Computed values

SevenNet-l3i5 (machine-learned potential) predicts that Mg2PtRhCu4 (space group I4/mmm) has a lowest q = 0 optical phonon frequency ν_opt (minus sign if imaginary) of 53.00 cm^-1.

HSE predicts that K3Cd2Cl7 (space group I4/mmm, #139) (on the lattice of Rb3Cd2Cl7) has a lowest q = 0 optical phonon frequency ν_opt (minus sign if imaginary) of -32.64 cm^-1.

PET-MAD-S 1.6 (machine-learned potential) predicts that NaLiSn2I6 (space group R3) has a lowest q = 0 optical phonon frequency ν_opt (minus sign if imaginary) of 36.56 cm^-1.

optB88-vdW gives CrB-type tantalum monoboride a lowest q = 0 optical phonon frequency ν_opt (minus sign if imaginary) of 158.9 cm^-1.

SevenNet-0 (machine-learned potential) predicts that Li4HgN2 (space group R-3m, #166) has a lowest q = 0 optical phonon frequency ν_opt (minus sign if imaginary) of 160.7 cm^-1.

GGA-PBEsol gives Zn3Sn2Te5 (space group C2/m) a lowest q = 0 optical phonon frequency ν_opt (minus sign if imaginary) of -49.92 cm^-1.

optPBE-vdW gives MgScPt (space group I4mm) a lowest q = 0 optical phonon frequency ν_opt (minus sign if imaginary) of 138.7 cm^-1.

GGA-PBEsol predicts that SnTiSi2O7 (space group C2, #5) has a lowest q = 0 optical phonon frequency ν_opt (minus sign if imaginary) of 48.06 cm^-1, an average electronic part of the relative permittivity of 5.448 and a polarization-averaged long-wavelength refractive index of 2.334.

r²SCAN predicts that Ba4Mg (space group I4/m, #87) has a lowest q = 0 optical phonon frequency ν_opt (minus sign if imaginary) of 42.75 cm^-1.

HSE predicts that ordered PbS0.5Se0.5 (space group I41/amd, #141) (at 2 GPa) has a lowest q = 0 optical phonon frequency ν_opt (minus sign if imaginary) of 26.41 cm^-1.

PET-MAD-S 1.6 (machine-learned potential) predicts that copper germanium selenide (space group P31m, #157) has a lowest q = 0 optical phonon frequency ν_opt (minus sign if imaginary) of 46.36 cm^-1.

MACE-MPA-0+D3(BJ) (machine-learned potential) predicts that Sr2TeBr2 (space group R-3m, #166) (+2.25% uniaxial strain along [0001]) has a lowest q = 0 optical phonon frequency ν_opt (minus sign if imaginary) of 51.96 cm^-1.

GGA-PBEsol predicts that NaCdSb (space group P63/mmc, #194) has a lowest q = 0 optical phonon frequency ν_opt (minus sign if imaginary) of -68.95 cm^-1.

N12 predicts that inverse perovskite Sr3SnO (-1.2% biaxial strain in the (001) plane) has a lowest q = 0 optical phonon frequency ν_opt (minus sign if imaginary) of 87.80 cm^-1.

r²SCAN predicts that CuZn3Te4 (space group P-43m, #215) has a lowest q = 0 optical phonon frequency ν_opt (minus sign if imaginary) of 59.16 cm^-1.

GGA-PBEsol gives ordered Cd0.25Hg0.5Zn0.25S (space group Cm, #8) (-1% uniaxial strain along [100]) a lowest q = 0 optical phonon frequency ν_opt (minus sign if imaginary) of 22.77 cm^-1.